First-principles data

Q: What does HISS give for an O vacancy near the interface of monoclinic HfO2 with its (001) face on amorphous SiO2 (0.5 Å into the monoclinic HfO2 from interface 2, at a site bonded to 2 Hf + 1 Si) (remark: one site in one model; shallow levels aren't counted; includes a wider rearrangement of the stack)?
A: The stable charge state with the Fermi level at the VBM of monoclinic HfO2 is 2 e and the equilibrium charge state q for EF at the monoclinic HfO2 CBM is -2 e.